Computed values

| Compound | Space group | System | Method | Remark | Result |
|---|---|---|---|---|---|
| Sr₄RuO₆ | R3̄c, rhombohedral | - | r²SCAN | - | E_f -2.58 eV atom⁻¹ |
| TlNbSe₃ | P2₁2₁2₁, orthorhombic | (102) facet | r²SCAN+rVV10 | - | surface energy 0.30 J/m^2 |
| TiVC₂ | P4/mmm, tetragonal | - | r²SCAN | - | K_0 290 GPa |
| RbTiF₅ | Imma, orthorhombic | (010) facet | r²SCAN | - | surface energy 0.19 J/m^2 |
| CsKMgBr₂Cl₂ | Pmc2₁, orthorhombic | temperature: 300 | Boltzmann equation in PET-MAD, on a structure that the potential relaxed and DFT didn't | - | directionally averaged lattice contribution to the thermal conductivity at 300 K (MLFF + BTE) 0.49 W/mK; lattice thermal conductivity along the most conductive direction at 300 K from the Boltzmann transport equation with a machine-learned potential 0.77 W/mK; lowest directional lattice thermal conductivity at 300 K from the Boltzmann transport equation with a machine-learning interatomic potential 0.34 W/mK; MLIP-based Boltzmann-transport lattice thermal conductivity anisotropy (highest/lowest direction) at 300 K 2.26; average isotopically pure lattice thermal conductivity at 300 K (BTE, machine-learning potential) 0.49 W/mK; average fractional linewidth Γ/ω at T = 300 K from the phonon BTE with an ML potential 7.64 % |
| Na₃AgAu₂Se₃ | P2₁/m, monoclinic | - | r²SCANh | without LO-TO splitting | ω_max(Γ) 246 cm⁻¹ |
| B2P2O7F2 | P1 | - | r²SCAN | - | density 2.69 g/cc; formation energy with respect to competing phases -2 meV atom⁻¹; cohesive energy E_c 5.70 eV atom⁻¹ |
| ScRu₂Sb | Fm3̄m, cubic | - | GGA-PBEsol | - | net magnetization 0.00 μB/atom |
| BiAl2Te4 | P4/nnc | - | r²SCAN | - | E_f -0.49 eV atom⁻¹ |
| Mg2Cu3Zn | P63/mmc | - | r²SCAN, Reuss's bound at 300 K | - | Reuss bulk modulus K_R at 300 K (r2SCAN) 91.3 GPa |
| LuMg2S3 | P-3m1 | (10-11) surface | r²SCAN | - | surface energy 0.63 J/m^2 |
| ordered Ga₂Sn₀.₅Ge₀.₅Te | I4̄2m, tetragonal | - | r²SCAN+rVV10 | - | K_0 51 GPa |